* monoclinic HfO2, Mo in an interstitial position, total magnetic moment 2 μB for q = +2 and 1 μB for q = +1, metastable configuration at q = +1: HSE (remark: such energies were too low in their lab check) classical (Franck-Condon) emission energy for radiative electron capture at charge +2 1.28 eV, vertical photoionization energy for electron emission from charge state +1 3.06 eV
* baddeleyite (ZrO2), As dopant on an O site, charge 0, spin 1/2, on the O site with 3 Zr at a mean 2.09 Å, about C1 symmetry, nucleus: O with 3 Zr at 2.08 to 2.23 Å, 2.6 Å from the atom with the most spin: HSE (remark: this charge is never the stable one) ¹⁷O principal hyperfine coupling constant (smallest in magnitude) -10.5 MHz, principal component of A(¹⁷O) with the second-largest magnitude -10.7 MHz, principal component of A(¹⁷O) with the largest absolute value -30.9 MHz, core-polarization contribution to the ¹⁷O isotropic hyperfine coupling constant 5.46 MHz
* Si, defect pair of a substitutional C atom and a substitutional S atom, charge +1, spin 1/2, about C3v symmetry, nucleus: Si with 4 Si at 2.35 to 2.36 Å, 5.53 Å from the atom with the most spin, mean of 3 alike: DD-PBE0 on HSE06 geometries (remark: sensitive to the k-mesh; rough, as it's sensitive to the k-mesh; the isotropic part lacks core polarization) Si-29 contact hyperfine constant -7.21 MHz, ²⁹Si anisotropic HFCC A_aniso (A∥ = A_iso + 2A_aniso) -1.85 MHz
* wurtzite Al0.67Sc0.33N doped with 8.33% Y on the cation sites, (0001) layer biaxially strained by -1%, one Al28Sc16Y4N48 quasirandom cell, no configurational averaging: r2SCAN+rVV10 mean Z*_⊥(Al), perpendicular to c 2.66 e, mean Z*_zz of Al (z ∥ c) 2.73 e, mean Z*_⊥(Sc), perpendicular to c 3.02 e, mean Z*_zz of Sc (z ∥ c) 3.25 e, mean Z*_⊥(Y), perpendicular to c 3.23 e, mean Z*_zz of Y (z ∥ c) 3.35 e
* gas-phase dissociative electron attachment e⁻ + AlH2(nBu) → AlH2 + nBu⁻: PBE0-D3(BJ)//ωB97X-D3(BJ) (remark: not checked against measurements) thermochemical threshold at 0 K 3.34 eV
* clean Mo(110), reaction SiMe(NMe2)3 → SiMe(NMe2)2* + NMe2* (SiMe(NMe2)3 = tris(dimethylamino)(methyl)silane), 1.12 nm² of surface per supercell: rev-vdW-DF2//r2SCAN+rVV10 (remark: not checked against measurements) energy change from isolated reactants to adsorbed products, surface annealed -3.18 eV
* α-Al2O3 in R-3c, No. 167, defect pair of a Cl dopant on an O site and H in an interstitial position, charge 0, C1 symmetry, local vibrational mode: the 2nd highest of 3, a bend or wag of H across its bonds to Al and Al: HSE06 at r2SCAN's lattice vibrational wavenumber in the harmonic approximation using a cell with 80 sites and a single k point 1317 cm⁻¹
* the reactant complex of the gas-phase insertion NbCl5 + SiF2 → Nb(SiClF2)Cl4, singlet: PBE0-D3(BJ)//ωB97X-D3(BJ) (remark: not checked against measurements) ΔH(298 K) relative to separated reactants -35.1 kJ/mol
* monoclinic HfO2(010) between W(110) electrodes, W atom (bonded to 2 O at 2.08 to 2.22 Å and 8 W at 2.67 to 3.26 Å; in the electrode's outer plane) in a stack: PBEsol ΔSCF on r2SCAN geometries (remark: atoms' shifts narrowly missed their lab check; one small model of the interface) W 4f7/2 binding energy relative to the Fermi level, calibrated to one measured line 31.26 eV, W 4f CLS vs. mean BE inside the electrode 0.17 eV, W 4f core-level shift in the initial-state approximation, referenced to the mean line inside the electrode 0.28 eV, final-state term of ΔE_B(W 4f) relative to the mean E_B in the electrode interior -0.11 eV
* [Ru(C2H7NO)(H2O)4]²⁺ complex in water, octahedral, singlet, ligand bound by 1 alcohol OH and 1 amine N, protonated at coordinated alcohol O; ligand, in any protonation state: ethanolamine: B3LYP-D4/C-PCM with 12 explicit outer waters mean Ru–N_amine distance 2.101 Å, mean bond length from Ru to the ligand's alcohol OH 2.141 Å, mean ruthenium–oxygen distance for inner-sphere water ligands 2.168 Å, number of H-bonds donated by the solute to the outer waters 10, number of hydrogen bonds accepted from outer-sphere water molecules 4
* Cu2O(100) with 5.6 bridging OH/nm² (model of native copper oxide), full inhibitor layer of trimethoxy(propyl)silane (bound by Si(nPr)(OMe)3 + H* → SiC5H13O2* + CH4O), A = 1.43 nm², θ = 2.1 molecules nm⁻²: rev-vdW-DF2//r2SCAN+rVV10 (remark: r2SCAN+rVV10 missed its lab check on layers' densities and losses; this layer may not form) average reaction energy per molecule -0.66 eV, reaction energy of putting back the most weakly held molecule -0.46 eV
* elementary step WF6(ads) + Si(ads) → WF5(ads) + SiF(ads) on tetragonal WSi2(112) with Si termination: harmonic transition-state theory on r2SCAN+rVV10//rev-vdW-DF2 (remark: the same calculation in rev-vdW-DF2 missed its lab check on barriers; DFT didn't follow the whole path) log₁₀(k_1/s⁻¹), forward step, per site with θ = 1 for each adsorbed reactant, T = 200 °C -2.0, log₁₀(k_1/s⁻¹), forward step, per site with θ = 1 for each adsorbed reactant, T = 300 °C 0.5, log₁₀(k_1/s⁻¹), forward step, per site with θ = 1 for each adsorbed reactant, T = 400 °C 2.3
* the gas-phase dissociative electron attachment e⁻ + GaH(OH) → GaH + OH⁻: PBE0-D3(BJ)//ωB97X-D3(BJ) (remark: not checked against measurements) thermochemical threshold at 0 K 1.33 eV
* atom of titanium in place of silicon at the coincidence boundary between the Si-terminated (111) face of CoSi2 and (0001)-oriented β-Si3N4, one solute per 0.49 nm² of interface, lattice-matched at 4:1 surface cells with a 0° twist, mismatch strain of -1.2% and -1.2% taken up by Si3N4: r²SCAN (remark: this method missed its lab check; an idealized interface, with no sites tried inside the Si3N4; the fracture surfaces are metastable) solute-induced change in the work of separation per solute atom in the Rice-Wang model, solute on the CoSi2 side after fracture (negative = embrittling) 0.01 eV, ΔW_sep/A, solute on the CoSi2 fracture surface 0.00 J/m²
* a parallel bilayer of MoS2 in AbA BcB stacking, under a vertical pressure of 8 GPa, sites lettered from the bottom, anions in capitals: HSE06-D3(BJ) on r2SCAN+rVV10 geometries (remark: not checked against measurements) potential step ΔV (upper minus lower vacuum) -135.4 mV
* bare Ir(111), F atom (bonded to Ir of the surface; one of 2 alike) of reacted NF3 (split into FN (on Ir) and 2 × F (on Ir)), coverage 0.98 per nm²: RPBE ΔSCF on r2SCAN+rVV10 geometries (remark: not checked against measurements; other products may be lower) ΔE_B(F 1s) relative to N-bonded F in NF3 gas with the surface's pre-adsorption work function added -7.38 eV
* wurtzite BeO, Zn dopant on a Be site, neutral defects, 1 × 10²⁰ cm⁻³, directionally averaged: HSE06 (partly with r2SCAN force constants) + T-matrix and Boltzmann transport (remark: the same calculation in r2SCAN missed its lab check) phonon thermal conductivity k_ph at room temperature for a Casimir length of 20 nm 46.1 W m⁻¹ K⁻¹, phonon thermal conductivity k_ph at room temperature for a Casimir length of 100 nm 99.5 W m⁻¹ K⁻¹, phonon thermal conductivity k_ph at room temperature for a Casimir length of 1000 nm 149 W m⁻¹ K⁻¹
* hexagonal MoP in P-6m2, No. 187, unsupported (0001) film with a thickness of 1.75 nm, made, 11 atomic layers thick, Mo-terminated top and bottom, top side covered with 5.5 ordered F adatoms per nm², current in the [1-100] direction at 300 K: r²SCAN (remark: not checked against measurements) ballistic Landauer conductance per unit width at μ − E_F = -0.2 eV 13.4 G₀/nm, ballistic Landauer conductance per unit width at μ − E_F = -0.1 eV 12.8 G₀/nm, ballistic Landauer conductance per unit width at μ − E_F = +0.1 eV 12.9 G₀/nm, ballistic Landauer conductance per unit width at μ − E_F = +0.2 eV 12.7 G₀/nm
* surface reaction MoO2(NH2)(ads) → MoO2(ads) + NH2(ads) on Mo/N-terminated β-Mo2N(001): rev-vdW-DF2 (remark: this method missed its lab check) reaction barrier measured from the adsorbed reactant 0.66 eV
* oxygen vacancy (V_O) close to the interface between amorphous HfO2 and amorphous In2O3, 0.0 Å into the amorphous HfO2 from interface 1, total charge +1, reaction: H in the O vacancy → the vacancy + H on a nearby anion: r2SCAN + transition-state theory with a kT/h prefactor (remark: one path at one site in one model; may include a change elsewhere in the stack; more than one step, with one saddle converged; not checked against measurements) log10 k_f (k_f in s⁻¹, ZPE-corrected) at 125 °C -13.4, log10 k_f (k_f in s⁻¹, ZPE-corrected) at 400 °C -2.4
* bare Ru(0001), reaction CCTBA → Co2(CO)5(C6H10)* + CO* (CCTBA = dicobalt hexacarbonyl tert-butylacetylene), 1.01 nm² cell: rev-vdW-DF2//r2SCAN+rVV10 (remark: not checked against measurements; other bonds change too) energy change from isolated reactants to adsorbed products, surface annealed -6.69 eV
* Os2Al3 in I4/mmm, antisite disorder, long-range order parameter 0.00, where 1 is ordered and 0 random, begun with parallel moments: GGA-PBEsol (remark: the lattice partly rebuilt itself on relaxing; a cell changed shape, which a film might not allow) N(E_F) 0.45 states/(eV atom), total energy per atom referenced to the perfect lattice 0.303 eV atom⁻¹
* S + Bi system (two neutral atoms in free space), lowest electronic state identified: scalar-relativistic r2SCAN HOMO eigenvalue at an interatomic distance of 1.3 Å -2.94 eV, HOMO eigenvalue at an interatomic distance of 1.4 Å -3.06 eV, HOMO eigenvalue at an interatomic distance of 1.5 Å -3.19 eV, HOMO eigenvalue at an interatomic distance of 1.6 Å -3.35 eV, HOMO eigenvalue at an interatomic distance of 1.8 Å -3.71 eV, HOMO eigenvalue at an interatomic distance of 2 Å -4.11 eV
* amorphous SiO2 with 4.1 OH per nm², reaction O-H* + GaMe3 → O-GaMe2* + CH4 (GaMe3 = trimethylgallium), 1.45 nm² cell, gas at 10 Pa: transition-state theory on HSE06-D3(BJ)//r2SCAN+rVV10 (remark: r2SCAN+rVV10 missed its lab check on sticking probabilities; one patch of a glass that a learned potential made; the slab has a lower form) log10 of net reaction events per site per second at 150 °C, disregarding competing reactions 3.6, log10 of net reaction events per site per second at 250 °C, disregarding competing reactions 2.7, log10 of net reaction events per site per second at 350 °C, disregarding competing reactions 2.1, log10 of net reaction events per site per second at 450 °C, disregarding competing reactions 1.7